Calculated properties

W [Im$\bar{3}$m], shear plane (112), shear direction [$\bar{1}$$\bar{1}$1], isotropic tension held at 2 GPa, remaining stresses relaxed, with the hydrostatically expanded crystal as the stress and strain reference | DFT (r2SCAN) | bond length d of the most stretched W–W pair at a shear strain of 17.5%: 3.467 angstrom | bond length d of the most stretched W–W pair at a shear strain of 19.2%: 3.499 angstrom | bond length d of the most stretched W–W pair at a shear strain of 21%: 3.532 angstrom